DFT results

formula; space group; case; functional; remark; computed energy band gap [eV]
scheelite-type CaWO4; -; +3% (100) biaxial strain; GLLB-SC; -; 6.33
trigonal Ir7RhNi2; P3m1, no. 156; uniaxially strained by -3% along [0001]; HSE06; -; 0.00
tetragonal YSc2Al2N5; I4/mmm, no. 139; -; PBEsol; -; 0.00
tetragonal In5Al2Sb7; I-4m2, no. 119; -; HSE06; -; 0.70
hexagonal Ce5Zn3; P6_3/mcm, no. 193; in the La5Zn3 lattice; PBEsol+SOC; -; 0.00
orthorhombic WAlO4; Cmmm, no. 65; +1.5% biaxial strain parallel to (001), zero out-of-plane strain; optB88-vdW; -; 0.00
rhombohedral MgVO3; R-3, no. 148; treated as non-magnetic; r2SCAN; doubtful; 0.00
monoclinic Na2LaInSe4; P2/m, no. 10; in the Na2LaBiSe4 lattice; r²SCAN0; -; 2.21
BeCdHgSe3; P3m1; -0.5% biaxial strain in the (0001) plane; WC; -; 0.19
tetragonal TiNbCd8; P4/m, no. 83; -; r2SCAN; -; 0.00
monoclinic C22H12S2; P2_1, no. 4; -; vdW-DF-cx; -; 1.44
triclinic C6H2B2Cl2S4; P-1, no. 2; at 2 gigapascals; HSE06+D3; -; 4.08